A B antisite on the N site neighboring an O-on-N substitution in h-boron nitride (at the measured lattice, charge 0, spin 1/2, about C1 symmetry, nucleus: B with 3 B at 1.55 to 1.58 Å, part of the defect and with the most spin) was studied in r2SCAN on HSE06 geometries (remark: in a test radical the isotropic part was over 25% off the all-electron value), where its isotropic component of the boron-11 hyperfine interaction equals 47.7 MHz and its axial part b of the boron-11 hyperfine tensor (where A∥ = a + 2b) equals 25.2 MHz.